{"formula": "YCaLiS₃", "sg": "C2/m", "xc": "DFT-r2SCAN", "nearest neighbours (Li–S) [Å]": 2.42, "nearest neighbours (Y–S) [Å]": 2.69, "nearest neighbours (Ca–S) [Å]": 2.88}
{"formula": "IrAg₂CsCl₈", "sg": "P1̄", "xc": "r2SCAN+rVV10", "nearest neighbours (Ir–Cl) [Å]": 2.32, "nearest neighbours (Ag–Cl) [Å]": 2.49, "nearest neighbours (Cs–Cl) [Å]": 3.50}
{"formula": "Sc6CSe2", "sg": "P21/c", "xc": "DFT-r2SCAN", "nearest neighbours (Sc–C) [Å]": 2.27, "nearest neighbours (Sc–Se) [Å]": 2.70}
{"formula": "Al₂Ga₃Sc₃", "sg": "Cmcm", "xc": "DFT-r2SCAN", "nearest neighbours (Ga–Al) [Å]": 2.51, "nearest neighbours (Sc–Ga) [Å]": 2.85}